Simulation summary

Calculations on ScI₃ (scandium(III) iodide) [R-3] with hybrid DFT (HSE06) yield a theoretical band gap of 3.04 eV.
With hybrid DFT (HSE06), we obtain for Bi1 Dy1 O1 S2 [P4/nmm] (remark: 4f levels left out) a theoretical band gap of 1.15 eV.
With hybrid DFT (HSE06), we obtain for ThO(CO₃) (thorium oxycarbonate) [Amm2] a theoretical band gap of 6.12 eV.
With hybrid DFT (HSE06), we obtain for Ba1 Co1 I1 O6 [P312] a theoretical band gap of 4.14 eV.
With hybrid DFT (HSE06), we obtain for Bi1 Ca3 Cl3 [Pm-3m] a theoretical band gap of 2.64 eV.
With hybrid DFT (HSE06), we obtain for LaP3O9 [C2/m] a theoretical band gap of 7.50 eV.
With DFT (r2SCAN), we obtain for Cl2 H1 K1 [Pnnm] a theoretical band gap of 6.27 eV.
With GW (G0W0 from r2SCAN), we obtain for double perovskite strontium aluminum tantalate [Fm-3m] a theoretical band gap of 5.98 eV.
With hybrid DFT (HSE06), we obtain for K2Ti2Sn2O7 [P-3m1] a theoretical band gap of 3.13 eV.
With G0W0 with spin-orbit coupling, we obtain for Ba1 Bi2 S4 [Pnma] a theoretical band gap of 1.41 eV.
Calculations on Hg2 La1 [P6/mmm] with DFT (r2SCAN) yield a theoretical band gap of 0.00 eV.
Calculations on Pr4 Pt5 Sr1 [Cmcm] with BEEF-vdW (remark: 4f levels left out) yield a theoretical band gap of 0.00 eV.
Calculations on Li₂CaSiO₄ (lithium calcium orthosilicate) [Pmc2₁] with DFT (r2SCAN) yield a theoretical band gap of 5.99 eV.
With hybrid DFT (HSE06), we obtain for PtSe₂ (platinum(IV) selenide) [R-3m] a theoretical band gap of 0.85 eV. Experiment gives PtSe2 (1T, P-3m1) a band gap of 0.62 eV (film, bilayer, scanning tunneling spectroscopy).
With DFT (r2SCAN), we obtain for Al1 Ba1 Ga3 [I-4m2] a theoretical band gap of 0.00 eV.
Calculations on B₂S₃ (boron trisulfide) [Cm] with DFT (r2SCAN) yield a theoretical band gap of 2.85 eV. As measured, B2S3 (phase not stated) has a band gap of 3.7 eV.